Computed values

r2SCAN+rVV10 run on SnZnSSe in P3m1, 2D slab, thickness of 3 layers (remark: doubtful) finished: ionization potential = 4.83 eV
DFT-PBEsol run on InGa2Al2N5 (110) in I4mm, 6.4 Å thick film finished: ionization potential = 4.43 eV
DFT (r2SCAN) run on Hf2Co2Pt2ZnAl in P-4m2, Cu substituting for Zn, 1 in 4 (remark: doubtful) finished: M_tot per cell = 11 μ_B
DFT-PBEsol run on Rb2SrCr2O8 in R-3m finished: C44 = 18.28 GPa, maximum zone-centre vibrational frequency of the computational cell = 965.1 cm⁻¹, Voigt-Reuss-Hill Poisson ratio ν_VRH = 0.333, polycrystalline longitudinal sound velocity = 3.871 km s⁻¹, vt (polycrystal) = 1.936 km s⁻¹, Debye temperature ΘD from the average sound velocity = 258.2 K
PET-OMat-S+D3(BJ) (machine-learned potential) run on Ga4Se3S in Pmc21, sheet, 2 layers finished: cleavage energy = 0.30 J m⁻²
MACE-MPA-0 (machine-learned potential) run on Pd2Ni3 in R-3m finished: heat of formation = 0.07 eV per atom
DFT (r2SCAN) run on Mg4Sc3Ag in P4/mmm finished: heat of formation = -0.08 eV per atom
EV93 run on CaMgY2, (110)-oriented slab, thickness: approx. 8 Å, indexing: ordered cell, substitution: Sr for outermost Ca finished: vacuum work function = 2.58 eV
DFT-PBEsol run on Cs2S in Pnma, (010) surface, 13.2 Å film finished: theoretical bandgap energy = 1.67 eV
SCAN run on germanium ditelluride (110) in I-42d, 6.2 Å thick film finished: vacuum work function = 4.69 eV
DFT (r2SCAN) run on Y5RuAg4, (101)-oriented slab, thickness: approx. 10 Å, indexing: ordered cell, substitution: Au for outermost Ag finished: vacuum work function = 3.45 eV
rVV10 run on Hf3Zr2Se6Te4 in P3m1, Ta substituting for Zr (site 1 of 2), 1 in 6 finished: near-Fermi-level density of states (DOS, window half-width ≈ 0.4 eV) = 0.303 states/eV per atom
MS2 run on ordered PbS0.75Se0.25 (001) in P21/m, 11.9 Å thick film finished: EA = 3.16 eV
r2SCAN+rVV10 run on MnCoPtZn in F-43m finished: near-Fermi-level density of states (DOS, window half-width ≈ 0.4 eV) = 0.632 states/eV per atom, spin polarisation in the vicinity of the Fermi level = -34.76 %, largest local magnetic moment (spin contribution) = 3.651 μ_B
HSE12s run on VSCl in C2/m, 2D slab, thickness of 2 layers (remark: doubtful: this k-mesh is coarse for a metal) finished: ionization potential = 7.08 eV
hybrid DFT (HSE06) run on rubidium hexachlorotellurate (101) in I4/m, 5.9 Å thick film finished: ionization potential = 6.71 eV
DFT-PBEsol run on Pd5AuCu2 in I4/mmm finished: bulk modulus B = 191 GPa
DFT-PBEsol run on Ga2AlAsTe3 (010) in Cm, 6.1 Å thick film finished: theoretical bandgap energy = 0.00 eV
TASK run on rhombohedral Al4C3 in R-3m, Cl substituting for C (6-fold site), 1 in 21 finished: theoretical largest eigenvalue gap in the neighborhood of the Fermi level = 1.233 eV, theoretical E_LUMO − E_HOMO = 0.000 eV [experimental value: undoped Al4C3 (R-3m): band gap = 3.0 eV (approximate value)]
r2SCAN+D3(BJ) run on TiPt4Se5Te5 in P3m1, Br_Te defect (site 2 of 5), 1/15 substitution finished: near-Fermi-level density of states (DOS, window half-width ≈ 0.4 eV) = 0.370 states/eV per atom, spin polarisation in the vicinity of the Fermi level = 8.86 %, M_tot per cell = 0.350 μ_B, largest local magnetic moment (spin contribution) = 0.147 μ_B
DFT (r2SCAN) run on SrAlSiH, (11-20)-oriented slab, around 8 angstroms thick, outermost hydrogen swapped out for fluorine finished: EA = 3.16 eV
DFT (r2SCAN) run on SrCaBi6 in P4/mmm, In substituting for Bi (next to 8 Bi and 4 Sr), 1 in 24 finished: unit cell dimension a = 4.977 Å, c-axis length = 10.13 Å, mean dopant-site bond length (CN = 12) = 3.545 Å, volumetric strain based on volume per atom = -0.387 %
MS-PBEl run on Sr3FeSn2O9 in P-3m1 finished: near-Fermi-level density of states (DOS, window half-width ≈ 0.4 eV) = 0.172 states/eV per atom, spin polarisation in the vicinity of the Fermi level = -96.09 %, largest local magnetic moment (spin contribution) = 1.696 μ_B
r2SCAN+D3(BJ) run on Hf2Ti2SnS10 in C2/m, 2D slab, thickness of 2 layers finished: cleavage energy = 0.37 J m⁻²
r2SCAN+D3(BJ) run on Cu2InSn in Pmmn, (100) surface, 8.1 Å film finished: vacuum work function = 4.50 eV
DFT (r2SCAN) run on YGaAl6N8 in P-42m finished: unit cell dimension a = 4.504 Å, c-axis length = 8.981 Å
DFT-PBEsol run on SrTcO3, (110)-oriented slab, thickness: approx. 10 Å, indexing: ordered cell, substitution: S for outermost O finished: theoretical bandgap energy = 0.31 eV
PET-OMat-S+D3(BJ) (machine-learned potential) run on InGaSSe in Cm finished: heat of formation = -0.55 eV per atom
DFT (r2SCAN) run on ordered Ta0.5Nb1.5O5 in P1, F_O defect (site 2 of 10), 1/20 substitution finished: ΔE_sub = -0.72 eV
DFT (r2SCAN) run on CoPtCu (110) in I4mm, 11.3 Å thick film finished: near-Fermi-level density of states (DOS, window half-width ≈ 0.2 eV) = 0.634 states/eV per atom, spin polarisation in the vicinity of the Fermi level = -51.89 %, largest local magnetic moment (spin contribution) = 2.117 μ_B
DFT-PBEsol run on Co2Cu5 (11-20) in R-3m, 6.2 Å thick film finished: vacuum work function = 4.52 eV
AM05 run on Ti2Ag2Cu2AlGa in P-4m2 (remark: doubtful: it includes the strain energy of another functional's geometry) finished: alloy formation enthalpy from the F-43m parent compounds TiAgCuAl and TiAgCuGa = -2.603 meV/atom